{"compound": "elementary step NH* + O* → OH* + N* on CoSi2(110) with mixed Co/Si termination", "method": "harmonic transition-state theory on r2SCAN+rVV10//rev-vdW-DF2", "remark": "the same calculation in rev-vdW-DF2 missed its lab check on barriers", "log10 of the forward rate constant in s⁻¹ at 200 °C, per site at unit coverages": -2.3, "log10 of the forward rate constant in s⁻¹ at 300 °C, per site at unit coverages": 0.3, "log10 of the forward rate constant in s⁻¹ at 400 °C, per site at unit coverages": 2.1, "log10 of the site-normalized backward rate constant in s⁻¹ at unit coverages, 300 °C": 12.5}
{"compound": "Ge at the (11-21)[1-100] symmetric tilt grain boundary in hcp Ru", "system": "one solute atom per 0.84 nm²", "method": "DFT (r2SCAN)", "remark": "this method missed its lab check", "minimum segregation energy over all sites, relative to a substitutional site in bulk Ru (negative if bound) [eV]": -0.72}